We ran r2SCAN+rVV10 on the band of the O-H stretch of OH bonded to La and Si (one mode per cell) at the reacting site before the step La-O-H* + HfCl4 → La-O-HfCl3* + HCl (earlier: LaCp3 binds at O-H and loses Cp as CpH, then H2O replaces the grafted group's Cp with OH, releasing CpH (twice)) on hydroxylated (101) face of α-cristobalite SiO2 with 4.9 OH nm⁻² present as single silanols (1.6 nm² cell) (remark: other bonds also changed, which the equation doesn't show) and found that its ⟨d⟩ of the stretching bonds is 0.965 Å and its k_∥ (Cartesian, interatomic, along the bond) is 48.9 eV/Å².